DFT results

r2SCAN meta-GGA run on CsY2ThAs2Te2(0001) [R-3m, #166] finished: WF = 1.21 eV